Calculated properties

When rhenium at the silicon position in 4H-silicon carbide (4H polytype, charge +2, spin 1/2, on the quasi-cubic site of Si, about C1 symmetry, nucleus: C with 3 Si at 1.92 to 1.94 Å and 1 Re at 1.94 Å, 1.94 Å from the atom with the most spin) is calculated with PBEsol on HSE06 geometries, the ¹³C Fermi contact term a is -9.55 MHz, the ¹³C anisotropic hyperfine parameter b (A∥ = a + 2b) is 3.47 MHz and the N↑ − N↓ in the atom's Voronoi cell is 0.038 electrons.